* trigonal Tl4V2O7 (#164), +2% [1-100] uniaxial strain, lateral dimensions fixed: PW91 (remark: doubtful) effective mass of electrons 1.28 mₑ
* SiO2 (I41/amd): DFT-PBEsol crystallographic density D_x 3.799 g/cm^3, average nearest-neighbor distance ⟨d_NN⟩ 1.771 Å, lattice parameter along the a axis 3.516 Å, unit cell dimension c 8.496 Å, shortest Si–X distance (X any atom) 1.771 Å; vs experiment: SiO2 (hexagonal quartz-like): density = 2.65 g/cm³
* rhombohedral AuInAsCl (#160): MACE-MPA-0 (machine-learned potential) average volume per atom 29.8 Å^3/atom
* trigonal Hf8Al2C3N3 (#164): DFT-PBE ΔE_f -1.14 eV per atom